Simulation summary

formula; space group; theory; largest atomic moment [μB]; magnetisation [T]; size of the spin polarisation at Fermi level [%]; lead of parallel spins over the best other order [meV per magnetic atom]
VNi2Pd4Pt3; P2/m; r2SCAN; 0.99; 0.25; 32; 5